First-principles data

DFT (r2SCAN) gives a tantalum substitutional on titanium (Ta_Ti) in hexagonal pentatitanium trisilicide (Ti5Si3) in #193 (most favorable crystallographically distinct site, rich conditions limited only by the pure elements or spontaneous vacancies, no other intermetallics or compounds included) (remark: not checked against measurements) a dissolution energy of Ta from bulk Ta (Ti-rich) of 0.30 eV and a dissolution energy of Ta from bulk Ta (Si-rich) of -1.01 eV. RPBE on r2SCAN geometries gives substitutional copper (Cu_Re) in hexagonal rhenium (Re) in #194 (remark: not checked against measurements) a Cu defect formation energy (reference: elemental bulk Cu) of 0.75 eV. HSE06 on r2SCAN geometries predicts that Tl interstitial in a-Si3N4 (in charge state +3, E_F = (E_VBM + E_CBM)/2, averaged over the most favourable site per cell) (remark: not checked against measurements; a learned potential made the glass; charge or spin leaves the guest in some cells; the guest binds to a flaw of the glass in some cells) has a dissolution energy with respect to a free Tl atom of 3.14 eV. r2SCAN+rVV10 on rescaled r2SCAN geometries gives one Cl atom captured by the Ni monovacancy in cubic nickel monoaluminide (NiAl) in #221 (Cl coordination: 8 Al + 6 Ni, incl. E_f of the Ni vacancy, μ_Cl from Cl2(g), μ_Ni from elemental Ni) (remark: not checked against measurements) a dissolution energy neglecting zero-point vibrations of 3.59 eV and a solution energy including r2SCAN zero-point energy of 3.59 eV. rev-vdW-DF2 on r2SCAN+rVV10 geometries gives one Kr atom in amorphous SiO2 (at one cell's lowest site, centred 3.26 Å from the nearest atom of the undisturbed glass, closest contact Kr to O 3.30 Å) (remark: not checked against measurements; a learned potential made the glass) a solution energy E_sol (gas-phase reference, negative = bound) of -0.27 eV. DFT (r2SCAN) gives Zr interstitial in a-WN (relaxation started from the biggest holes in the network, averaged over sites) (remark: not checked against measurements; a learned potential made the glass) a solution energy with respect to elemental bulk Zr of -2.50 eV. optB86b-vdW on r2SCAN geometries predicts that Ir on Sc's site in Al3Sc in Pm-3m (rich limits set by the pure elements or spontaneous vacancies, ignoring other compounds) (remark: not checked against measurements) has a dissolution energy of Ir from bulk Ir (Al-rich) of -0.52 eV and a dissolution energy of Ir from bulk Ir (Sc-rich) of 1.40 eV. PBEsol on r2SCAN geometries gives Ca interstitial in a-SiO2 (in charge state +2, E_F = (E_VBM + E_CBM)/2, averaged over the most favourable site per cell) (remark: not checked against measurements; a learned potential made the glass) a solution energy with respect to elemental bulk Ca of -1.80 eV and a dissolution energy with respect to a free Ca atom of -3.91 eV. rev-vdW-DF2 on r2SCAN+rVV10 geometries predicts that one HF molecule in OH-containing amorphous SiO2 (OH/Si molar ratio 1/6, cell composition Si36O75H6) (guest in the most stable position of one cell, its centre 2.06 Å from the nearest atom of the empty glass, nearest guest–host pair H–O at 1.59 Å) (remark: not checked against measurements; the glass is a bond-switching model) has a solution energy E_sol (gas-phase reference, negative = bound) of -0.61 eV. PBEsol on rescaled r2SCAN geometries gives interstitial S in TiN in Fm-3m (most stable site, S takes a site of N and pushes that atom out, S next to 6 Ti and 6 N, host N displaced off the lattice sites, S taken from H2S with release of H2) (remark: not checked against measurements; the small cell strains the interstitial, raising its energy) a dissolution energy neglecting zero-point vibrations of 7.42 eV and a solution energy including r2SCAN zero-point energy of 7.37 eV. r2SCAN+rVV10 on rescaled r2SCAN geometries predicts that F trapped at a vacancy of Al in Mo3Al in Pm-3n (F next to 5 Mo, including the vacancy's formation, F taken from HF with release of H2, removed Al referred to the pure element) (remark: not checked against measurements) has a dissolution energy neglecting zero-point vibrations of 5.07 eV and a solution energy including r2SCAN zero-point energy of 5.01 eV. optB86b-vdW on r2SCAN geometries gives a lanthanum substitutional on aluminum (La_Al) in tetragonal titanium trialuminide (TiAl3) in #139 (most favorable crystallographically distinct site, rich conditions limited only by the pure elements or spontaneous vacancies, no other intermetallics or compounds included) (remark: not checked against measurements) a dissolution energy of La from bulk La (Ti-rich) of 1.66 eV and a dissolution energy of La from bulk La (Al-rich) of 2.20 eV. HSE06 on r2SCAN geometries gives an extra Al atom in phosphosilicate glass with one P to eight Si (in charge state +1, E_F = (E_VBM + E_CBM)/2, averaged over the most favourable site per cell) (remark: not checked against measurements; the glass is a bond-switching model) a dissolution energy with respect to a free Al atom of -5.25 eV. r2SCAN+rVV10 on rescaled r2SCAN geometries predicts that carbon at an interstitial site (C_i) in hexagonal tantalum nitride (TaN) in #187 (most stable configuration, C chemical potential from CH4 (reactant) and H2 (product)) (remark: not checked against measurements) has a dissolution energy neglecting zero-point vibrations of 7.26 eV and a solution energy including r2SCAN zero-point energy of 6.74 eV. HSE06 on r2SCAN geometries gives an extra Co atom in hydrogenated amorphous silicon carbide (SiC:H) with 42% H (charge -1, Fermi level at mid-gap, mean over cells' lowest sites) (remark: not checked against measurements; the glass is a bond-switching model; the glass settled further in some cells) a dissolution energy with respect to a free Co atom of -1.16 eV. DFT (r2SCAN) predicts that one F atom captured by the Ti monovacancy in tetragonal dititanium nitride (Ti2N) in #136 (relative to the vacancy-free host, F adjacent to 5 Ti and 2 N, HF as F source and H2 as by-product, pure Ti as reservoir for the removed Ti) (remark: not checked against measurements) has a dissolution energy neglecting zero-point vibrations of 2.49 eV and a zero-point-corrected energy of solution ΔE_sol of 2.43 eV.